[transition-state theory on r2SCAN+rVV10] bare W(110), reaction [C4H9S]* + Si2Cl6 → Cl* + [C4H9S]Si(SiCl3)Cl2 at a full inhibitor layer of butanethiol (bound by BuSH → C4H9S* + ½ H2; 6.1 per nm²), 1.48 nm² cell, gas at 10 Pa (remark: not checked against measurements; an inhibitor lifts off the surface, over an unknown barrier; from a constrained structure, not a true saddle; the final products' energy is unknown; with estimated vibrations): log₁₀ of the net reaction rate per surface site (s⁻¹) at 250 °C, side reactions ignored = -32.3, log₁₀ of the net reaction rate per surface site (s⁻¹) at 400 °C, side reactions ignored = -25.2, log₁₀ of the net reaction rate per surface site (s⁻¹) at 550 °C, side reactions ignored = -20.7
[transition-state theory on r2SCAN+rVV10] bare Cu(110), reaction [C4H9S]* + MoO2Cl2 → Cl* + [C4H9S]MoO2Cl at a full inhibitor layer of butanethiol (bound by BuSH → C4H9S* + ½ H2; 5.6 per nm²), 1.08 nm² cell, gas at 10 Pa (remark: not checked against measurements; a lower path may exist; from a constrained structure, not a true saddle; the top may be a constrained point on the way into the layer; with estimated vibrations): log₁₀ of the net reaction rate per surface site (s⁻¹) at 250 °C, side reactions ignored = -16.1, log₁₀ of the net reaction rate per surface site (s⁻¹) at 400 °C, side reactions ignored = -12.5, log₁₀ of the net reaction rate per surface site (s⁻¹) at 550 °C, side reactions ignored = -10.1
[transition-state theory on optB88-vdW//r2SCAN+rVV10] Mo(110), with half a layer of O in threefold hollows (2×1), reaction [C6H5N]H* + Ru(EtCp)2 → [C6H5N]Ru(EtCp)* + EtCpH (Ru(EtCp)2 = bis(ethylcyclopentadienyl)ruthenium) at a full inhibitor layer of aniline (bound by aniline → C6H6N* + ½ H2; 3.9 per nm²), 1.82 nm² cell, gas at 10 Pa (remark: not checked against measurements; from a constrained structure, not a true saddle; the final products' energy is unknown; with estimated vibrations): log₁₀ of the net reaction rate per surface site (s⁻¹) at 150 °C, side reactions ignored = -59.4, log₁₀ of the net reaction rate per surface site (s⁻¹) at 250 °C, side reactions ignored = -48.2, log₁₀ of the net reaction rate per surface site (s⁻¹) at 350 °C, side reactions ignored = -40.6
[transition-state theory on r2SCAN+rVV10] TiN(111) surface with a full O monolayer at bulk-continuation N sites, one in three O present as O-H, reaction O-H* + Ru(PhEt)(Et-chd) → O-Ru(PhEt)(Et-chd·H)* (Ru(PhEt)(Et-chd) = (1-ethyl-1,4-cyclohexadiene)(ethylbenzene)ruthenium), 0.93 nm² cell, gas at 10 Pa (remark: this method missed its lab check on sticking probabilities; a higher saddle may lie on the way; crowded by its periodic images; the product can fall back, so it assumes a further step that takes 1 s; with estimated vibrations): log₁₀ of the net reaction rate per surface site (s⁻¹) at 150 °C, side reactions ignored = -12.3, log₁₀ of the net reaction rate per surface site (s⁻¹) at 250 °C, side reactions ignored = -12.4, log₁₀ of the net reaction rate per surface site (s⁻¹) at 350 °C, side reactions ignored = -13.2, log₁₀ of the net reaction rate per surface site (s⁻¹) at 450 °C, side reactions ignored = -13.7